DFT results

pristine (0001) facet of Co, ordered monolayer of the carboxylic acid C3H6O2 (R-COOH → RCOO* + ½ H2, R = ethyl), areal density 5.44 nm⁻², 2-molecule supercell by rev-vdW-DF2 (remark: this kind of calculation missed its lab check) → SAM thickness (uncoated surface's top atom to molecules' top atom, H atoms excluded) 4.9 Å